Computed values

According to rVV10, GePTe3 in R-3 (-1.5% biaxial strain parallel to (0001)) has a lattice parameter a of 6.980 Å, a cell length c of 21.76 Å, a mass density of 5.277 g/cc, an average nearest-neighbor distance of 2.608 Å, a shortest Te–neighbor distance in the first coordination shell of 2.648 Å and a longest Te bond length in the first coordination shell of 2.653 Å.
At the DFT (LDA) level, GaB2 in P6/mmm shows a V/N of 9.1 Å3/atom.
At the DFT-r2SCAN level, Cd4BeSe3Te2 in Imm2 shows a hole effective mass (harmonic mean over directions) of 0.265 m_e.
According to HISS, AgCd3 in Cmmm has a calculated energy gap of 0.00 eV.
According to DFT-HSE06, HgTl2SiSe4 in I-42m (+1.5% biaxial strain parallel to (100)) has a lowest zone-center optical phonon frequency (negative if imaginary) of 11.54 cm⁻¹.
According to DFT-HSE06, KCoS2 in R3m has a calculated energy gap of 2.20 eV.
According to HSE06+D3, Mg2Al2Te4Se in P-3m1 (+0.5% uniaxial strain along [1-100]) (remark: doubtful: the cell may not be fully relaxed; without LO-TO splitting) has an ω_max(Γ) of 421 cm⁻¹.
At the SOGGA11 level, titanium digermanide (TiGe2) in I4/mmm shows a lowest zone-center optical phonon frequency (negative if imaginary) of 115.8 cm⁻¹.
According to DFT-PBEsol, ordered Ta0.5Nb0.5Al3 in P4/mmm (in the unit cell of TaNbW6) has a DOS near EF (about ±0.2 eV) of 0.998 states/eV per atom.
At the optPBE-vdW level, K2SeS in P63mc shows an incompressibility of 17 GPa.
At the PBEsol+DMFT level, TaFeIrZn in F-43m shows a calculated energy gap of 0.00 eV.
At the DFT-HSE06 level, HgBe4S5 in R3m shows a calculated Eg (direct) of 2.064 eV.
At the DFT-r2SCAN level, zinc-blende cadmium telluride (+3% uniaxial deformation along [110]) shows a mass density of 5.604 g/cc, an average nearest-neighbor distance of 2.842 Å, a shortest Cd–neighbor distance in the first coordination shell of 2.842 Å, a longest Cd bond length in the first coordination shell of 2.857 Å and a mean strain normal to the load axis of -1.028 %. When unstrained CdTe (F-43m) is measured, the density is 5.86 g/cm³ (300 K).
At the OFR2 level, Ag3Ga in Pm-3m shows a formation enthalpy of 0.01 eV atom⁻¹.
At the DFT-r2SCAN level, WTa3O6 in R3 shows a formation enthalpy of -2.08 eV atom⁻¹.
According to DFT-PBEsol, SnCdNa2Se4 in I-4 has an incompressibility of 23 GPa.